Computed values

1. LaOCl/GeI2 bilayer: r²SCAN+rVV10 with HSE06 band edges (remark: this method failed a lab check: barrier for holes) VBO (GeI2 relative to LaOCl) 1.80 eV
2. MoTeS/BiOI bilayer: r²SCAN+rVV10 with HSE06 band edges (remark: this method failed a lab check: barrier for holes) VBO (BiOI relative to MoTeS) -0.570 eV
3. PbI2 on PbFI: r²SCAN+rVV10 with HSE06 band edges (remark: this method failed a lab check: barrier for holes) VBO (PbFI relative to PbI2) -0.123 eV
4. WTeS/MoSSe bilayer: r²SCAN+rVV10 with HSE06 band edges (remark: this method failed a lab check: barrier for holes) VBO (MoSSe relative to WTeS) 0.424 eV